Calculated properties

We ran r2SCAN+rVV10 on the ligand transfer F* + Si(CH3)3(NMe2) → NMe2* + SiF(CH3)3, which hands NMe2 to a top Zr atom (originally bonded to 6 F) on beta-ZrF4 (100) (cell area 1.54 nm²) and found that its N-Zr separation at the saddle point (bond formed in the reaction) is 2.14 Å, its Si-F separation at the saddle point (bond formed in the reaction) is 1.86 Å, its Si-N separation at the saddle point (bond broken in the reaction) is 2.40 Å, its F-Zr separation at the saddle point (bond broken in the reaction) is 2.12 Å and its lower bound on the barrier's imaginary frequency along the reaction coordinate at the transition state is 159 cm-1.